First-principles data

RbBiCr₄O₁₄ (P2₁/c), Vac_O defect, Wyckoff position 4e at (0.13, 0.22, 0.87) | DFT-HSE06 (remark: further charges may be stable) | transition level above valence band (+2/+1): 1.54 eV | transition level below conduction band (+2/+1): 1.88 eV | transition level above valence band (+1/0): 2.07 eV | transition level below conduction band (+1/0): 1.35 eV
orthorhombic black elemental phosphorus, Si_P defect | DFT-HSE06 | transition level above valence band (0/-1): 0.02 eV | transition level below conduction band (0/-1): 0.51 eV